DFT results

| compound | space group | method | result | measured |
|---|---|---|---|---|
| KMgInSb$_{2}$ | I$\bar{4}$m2 | HSEsol | calculated E$_{gap}$ 0.54 eV | - |
| YbPt$_{2}$ | P6/mmm | r2SCAN | calculated density 15.09 g cm⁻³; E$_{compound}$ − E$_{competing}$ phases 147 meV/atom; E$_{coh}$ 5.44 eV/atom; density of states at the Fermi level 1.55 per eV per atom | - |
| As$_{2}$P$_{12}$Se$_{6}$ | P1 | r2SCAN+D4 | magnetic moment per atom 0.00 μB/atom | - |
| MgBe$_{2}$Al$_{2}$C$_{3}$ | P$\bar{3}$m1 | r2SCAN | incompressibility 161 GPa | - |
| vanadium(III) oxide | Pbcn | r2SCAN+U | calculated E$_{gap}$ 0.06 eV | V2O3 (monoclinic, C2/c): optical gap = 0.66 eV (low-temperature insulating phase) |
| LaFe$_{2}$P$_{4}$ | I4/mmm | PBEsol, harmonic | softest optical mode frequency at q = 0 in GGA-PBEsol (negative if unstable) 86 1/cm; highest Γ-point phonon frequency without LO-TO splitting (PBEsol) 515 1/cm; min ω$_{ph}$(q) over cell-doubling q (PBEsol, < 0 if imaginary) 48 1/cm; largest imaginary phonon frequency from PBEsol (shown as negative, 0 if none) 0 1/cm; upper edge of the PBEsol phonon spectrum 515 1/cm; mean vibrational frequency calculated with the PBEsol functional 272 1/cm | - |
| 4H-SiC | P63mc | r2SCANh | calculated E$_{gap}$ 3.20 eV | band gap = 3.27 eV (4H, indirect) |
| CaZn$_{2}$As$_{2}$ | P$\bar{3}$m1 | HSE06 | calculated min. direct gap 1.32 eV | - |
| Y$_{5}$Pd$_{2}$Pb | I4/mcm | PBE | formation enthalpy -0.65 eV/atom | - |
| orthorhombic yttrium manganite | - | r2SCAN | calculated E$_{gap}$ 0.92 eV | YMnO3 (hexagonal, P63cm): optical gap = 1.28 eV (single crystal, 298 K, absorption edge) |
| CaCuP | P6$_{3}$/mmc | PBE | volume per atom 18.6 A^3/atom | - |
| LiCd$_{2}$AlS$_{4}$ | I$\bar{4}$2m | HSE06 | formation enthalpy -1.10 eV/atom | - |
| KFeO(TeO$_{3}$) | P3 | r2SCAN+rVV10 | largest atomic magnetic moment 3.67 μ_B; saturation magnetisation μ_0M_s 0.00 T; energetic preference for ferromagnetism over the lowest-lying alternative ordering -166 meV per magnetic atom | - |
| PtGeI6 | R-3 | rev-vdW-DF2 | volume per atom 38.3 A^3/atom | - |
| Sr$_{2}$GaOsO$_{6}$ | P4/mmm | r2SCAN | calculated density 7.29 g cm⁻³; E$_{coh}$ 5.40 eV/atom | - |
| HfZn$_{3}$ | Pm$\bar{3}$m | r2SCAN | magnetic moment per atom 0.00 μB/atom | - |